First-principles data

rhombohedral MgFeCl6 (R-3, no. 148), AFM, alternating (10-11) planes; SOGGA; electronic density of states near the Fermi level (within about 0.4 eV) 0.503 states/eV per atom; largest atomic spin magnetic moment 1.661 μB
monoclinic Ni2BC (P2_1/m, no. 11); PBEsol; electronic density of states near the Fermi level (within about 0.4 eV) 0.413 states/eV per atom; total energy with respect to the Amm2-ordered phase 15.69 meV/atom
trigonal VSn3S2Se6 (P3m1, no. 156); r2SCAN+rVV10; electronic density of states near the Fermi level (within about 0.4 eV) 0.255 states/eV per atom; DOS spin polarization near EF 71.18 %; largest atomic spin magnetic moment 1.580 μB
monoclinic Hf4ZrS8Te2 (C2/m, no. 12), at a pressure of 2 GPa; SCAN+rVV10; electronic density of states near the Fermi level (within about 0.4 eV) 0.172 states/eV per atom
ZrCoGe (Pnma), +2% uniaxial strain along [010]; AM05; electronic density of states near the Fermi level (within about 0.4 eV) 0.744 states/eV per atom
cubic NbSe2 (Pa-3, no. 205); LDA; electronic density of states near the Fermi level (within about 0.4 eV) 1.090 states/eV per atom; relative energy vs. the 2H polytype 442.9 meV/atom
monoclinic TaMo2O8 (C2/m, no. 12); r2SCAN; electronic density of states near the Fermi level (within about 0.4 eV) 0.235 states/eV per atom
L12-ordered CoPt3, ↑↑↓↓ spin order; MS0; electronic density of states near the Fermi level (within about 0.4 eV) 1.427 states/eV per atom; largest atomic spin magnetic moment 2.290 μB; energy relative to the state initialized with parallel spins 56.74 meV per Co atom [measured: CoPt3 (L1_2 ordered, Pm-3m): ordered moment 1.64 μB (for Co, bulk, chemically ordered, polarized neutron scattering)]
tetragonal Fe4Pt6CoNi (P4/mmm, no. 123), at a pressure of 8 GPa; HSE06; electronic density of states near the Fermi level (within about 0.4 eV) 0.402 states/eV per atom; DOS spin polarization near EF -46.30 %; largest atomic spin magnetic moment 3.421 μB
orthorhombic LiCa5Zn5Sn (Imm2, no. 44); r2SCAN+D3(BJ)-ATM; electronic density of states near the Fermi level (within about 0.4 eV) 0.505 states/eV per atom
tetragonal ZrNi8 (I4/mmm, no. 139), moments aligned ferromagnetically; LDA; electronic density of states near the Fermi level (within about 0.4 eV) 1.520 states/eV per atom; DOS spin polarization near EF -21.84 %; largest atomic spin magnetic moment 0.248 μB
tetragonal LaMnNP (P4/nmm, no. 129), moments aligned ferromagnetically; LDA; electronic density of states near the Fermi level (within about 0.4 eV) 0.555 states/eV per atom; DOS spin polarization near EF -4.63 %; largest atomic spin magnetic moment 1.188 μB
orthorhombic Ti5W3CN3 (Imm2, no. 44), at a pressure of 4 GPa; r2SCAN; electronic density of states near the Fermi level (within about 0.4 eV) 0.574 states/eV per atom
tetragonal CoNiIn12 (I4/mmm, no. 139), (110) plane strained biaxially by +1.5%; r2SCAN; electronic density of states near the Fermi level (within about 0.4 eV) 0.547 states/eV per atom; ⟨σ∥⟩ (tension positive) 0.991 GPa
rhombohedral InLiS (R-3m, no. 166); PBEsol (remark: doubtful: the average over energy may be far from the value at the Fermi level itself, and can even change the other way); electronic density of states near the Fermi level (within about 0.4 eV) 0.164 states/eV per atom
orthorhombic La2Co4SiGeN2 (Amm2, no. 38), spin-unpolarized; r2SCAN; electronic density of states near the Fermi level (within about 0.4 eV) 0.831 states/eV per atom; energy relative to the ferromagnetically initialized state 106.9 meV per Co atom